Computed values

With r2SCAN+rVV10, we obtain for C24H28F10N2O6 [P-1] a ⟨V_Bader⟩(C) of 7.6 Å^3, a ⟨V_Bader⟩(H) of 6.0 Å^3, a ⟨V_Bader⟩(O) of 13.1 Å^3, a ⟨V_Bader⟩(N) of 16.6 Å^3 and a ⟨V_Bader⟩(F) of 15.8 Å^3.